DFT results

crystal & space group & case & theory & AMSET electron mobility along the second-best axis at 600 K [cm² V⁻¹ s⁻¹] & fraction of electron scattering due to polar phonons in the pure crystal at 600 K [%] & electron POP scattering rate at 600 K (undoped crystal) [per ps] & electron mobility at n = 10¹⁹ cm⁻³ and 600 K (AMSET) [cm² V⁻¹ s⁻¹] & σ (AMSET, n$_e$ = 10¹⁹ cm⁻³, T = 600 K) [S/cm] & n-type PF_max at 600 K (AMSET, best axis) [μW/(cm K²)] \\
\hline
RaPo & Fm-3m, #225 & temperature: 600, carriers: electrons, doping: 19 & DFT-r2SCAN & 15 & 97 & 305.9 & 14 & 22 & 10.8 \\
Bi$_3$LaSr$_3$ & P2$_1$3, #198 & temperature: 600, carriers: electrons, doping: 19 & DFT-r2SCAN & 3 & 96 & 232.2 & 3 & 4 & 8.7 \\
AuNa$_2$Sb & Cmcm, #63 & temperature: 600, carriers: electrons, doping: 19 & DFT-r2SCAN & 28 & 96 & 80.1 & 74 & 120 & 43.9 \\
mercuric sulfide & Pnma, #62 & temperature: 600, carriers: electrons, doping: 19 & DFT-r2SCAN & 15 & 95 & 303.9 & 11 & 18 & 20.7 \\